Computed values

rSCAN run on MoV [Pm-3m] finished: average volume per atom = 14.3 Å³/atom
r2SCAN50 run on monoclinic indium(II) selenide, applied [010]–[100] shear of +1.12% finished: calculated band gap = 3.76 eV; vs measured: unstrained InSe (γ, R3m): band gap = 1.25 eV (single crystal, 298 K, PL peak energy, exfoliated multilayer flake about 20 nm thick, photoluminescence)
AFQMC run on AlBGaP3 [Imm2] finished: cohesive energy per atom = 4.231 eV/atom
HSE06 run on MgHfCoGa [F-43m] (remark: doubtful: a missing or small moment may come from starting with too little spin, or none) finished: K0 = 122 GPa
HSE06 run on IrNaSe2 [R3m] finished: calculated lowest direct bandgap = 1.766 eV
rev-vdW-DF2 run on cobalt monoboride [Pnma], (001) biaxial strain, ε = -0.8% finished: density of states within about 0.2 eV of the Fermi energy = 0.203 states/eV per atom, elastic strain energy = 1.574 meV atom⁻¹, average in-plane stress (tensile positive) = -4.144 GPa
PBEsol run on CsRbO [F-43m] finished: average volume per atom = 27.3 Å³/atom
PET-OMat-S (machine-learned potential) run on AsMg2P3 [C2] finished: average volume per atom = 22.7 Å³/atom